{"formula": "an O vacancy with added 2 F near the interface of amorphous La2O3 on amorphous HfO2", "case": "0.5 Å into the amorphous HfO2 from interface 1", "xc": "DFT-r2SCAN", "remark": "one site in one model; includes a wider rearrangement of the stack; its depth differs with its charge; not checked against measurements", "binding energy (positive if bound) relative to 2 free F atoms (charge +1 before and after) [eV]": 10.54}
{"formula": "V_N + 2F defect close to the interface of Si₃N₄ on the polar faces of Al₀.₂₅Ga₀.₇₅N", "case": "1.2 Å into amorphous Si₃N₄ from interface 1 (metal-polar Al₀.₂₅Ga₀.₇₅N(0001)/Si₃N₄)", "xc": "DFT-HSE06", "remark": "one site in one model; not checked against measurements", "binding energy (positive if bound) relative to 2 free F atoms (charge +1 before and after) [eV]": 9.95, "binding energy (positive if bound) relative to 2 free F atoms (Fermi level at the VBM of Al0.25Ga0.75N) [eV]": 7.88, "binding energy (positive if bound) relative to 2 free F atoms (Fermi level at mid-gap of Al0.25Ga0.75N) [eV]": 9.95, "binding energy (positive if bound) relative to 2 free F atoms (Fermi level at the CBM of Al0.25Ga0.75N) [eV]": 8.59}